Computed values

| Formula | Space group | System | Method | Remark | Result | measured |
|---|---|---|---|---|---|---|
| Y3InSe6 | #36 | - | HSE06 | - | theoretical energy gap 2.3 eV | - |
| Nb2Mo3O14 | #11 | - | r2SCAN+U | - | atomic volume 14 Å³ per atom | - |
| Cu5AlTe4 | #121 | - | r2SCAN+rVV10 | - | net magnetization 0.0 μB/atom | - |
| Hf3Ti7O20 | #13 | - | HSEsol | - | net magnetization 0.0 μB/atom | - |
| MoNOF7 | P1 | - | r2SCAN+rVV10 | - | net magnetization 0.0 μB/atom | - |
| K6Mg3As4S14 | #199 | (100) face | r2SCAN | may be polar | specific surface energy 0.4 J m⁻² | - |
| TiV2O4 | #62 | - | r2SCAN+U | - | net magnetization 0.0 μB/atom | - |
| Pb5BiTe6 | #164 | - | r2SCAN | - | vF (rms) 4.32 10⁵ m/s; plasma frequency along the a axis 2.73 eV; plasma frequency for light polarized along b 2.73 eV; plasma energy along the c direction 1.67 eV | - |
| Co4Sb9As3 | #146 | - | HSE06 | - | theoretical Eg (direct) 0.73 eV | - |
| Mg3ZnSb4 | P21 | - | r2SCAN+rVV10 | - | net magnetization 0.0 μB/atom | - |
| LiGa2SnSb | R3m | - | HSE06 | - | theoretical energy gap 0.0 eV | - |
| LiTi2O4 | #44 | - | r2SCAN, from the optical spectrum | - | free-carrier plasma energy 2.98 eV | - |
| Hf7Ni3 | P63mc | - | r2SCAN | - | atomic volume 19 Å³ per atom | - |
| Zr6NbN8 | #225 | - | isotropic Eliashberg theory in r2SCAN | - | superconducting transition temperature from isotropic Eliashberg theory 12.1 K | - |
| moganite (silicon(IV) oxide) | #15 | - | r2SCAN | - | incompressibility 26 GPa | SiO2 (amorphous, fused quartz): bulk modulus = 36.9 GPa (293 K) |
| TlSn4 | R-3m | (10-14) surface | r2SCAN | perhaps lowered by a distortion | specific surface energy 0.4 J m⁻² | - |
| NaIn2GaF6 | #225 | - | r2SCAN | - | calculated density 4.90 g/cc; crystal binding energy relative to isolated atoms 3.88 eV atom⁻¹ | - |
| 1T-silicon ditelluride | - | wavelength: 1240, thickness: 10 | r2SCAN, from the optical spectrum | - | free-carrier plasma energy 3.63 eV | - |
| Mg2Zr7N9 | #164 | - | r2SCAN | - | formation energy from the elements -1.8 eV atom⁻¹ | - |
| Li2Ga3AlAs2Te4 | P-4m2 | - | r2SCAN+rVV10 | - | atomic volume 27 Å³ per atom | - |
| TaVSb4 | Cm | - | r2SCAN | - | formation energy from the elements -0.1 eV atom⁻¹ | - |
| LuCuZn2Te4 | #160 | - | HSE06 | - | minimum direct CB1–CB2 splitting near the CBM (HSE06, up to 5 eV) 0.76 eV; HSE06-calculated limited DOS effective mass of electrons 0.81 m0 | - |
| InNbO3 | #160 | - | r2SCAN | - | theoretical energy gap 0.8 eV | - |
| Na6Cu3Ti2GeO12 | #7 | - | r2SCAN+U, with HSE06's ε∞ | - | low-frequency dielectric constant 9 | - |